Formula; Case; Functional; Remark; Absolute IR intensity A per cell (E ∥ surface, both directions summed) [km/mol]
amorphous SiO2 with 4.1 OH per nm²; band of the symmetric Mo-Cl stretch of Cl bonded to Mo (one mode per cell) at the reacting site after the step O-H* + O-MoOCl3* → (O)2MoOCl2* + HCl (earlier: MoOCl4 binds at O-H and loses Cl as HCl), 1.5 nm² cell; DFT-PBEsol; "not checked against measurements; one small patch, and a learned potential made the glass; another conformer than in r2SCAN+rVV10; the product may have lower forms; less sure, as it couples to atoms that were held; rough, from few k-points"; 83